## zinc-blende manganese telluride, -1.5% equibiaxial strain in (111)
MACE-MPA-0 (machine-learned potential) results
strain energy per atom: 2.836 meV/atom
mean in-plane stress σ_∥ (positive = tensile): -0.916 GPa

## Co-Ga-Al compound Co5Ga4Al [P4/mmm], -1.5% strain applied along the [110] axis
r²SCAN results
strain energy per atom: 2.316 meV/atom
uniaxial stress (tension positive): -4.037 GPa

## InSe (indium monoselenide) [I4/mmm], -1% equibiaxial strain in (110)
PET-MAD-S 1.6 (machine-learned potential) results
strain energy per atom: 1.995 meV/atom
mean in-plane stress σ_∥ (positive = tensile): -1.317 GPa

## KTaO3 (KTO) [Pm-3m], +0.75% shear, axes [110] and [001]
GGA-PBEsol results
strain energy per atom: 0.224 meV/atom
shear stress τ: 0.746 GPa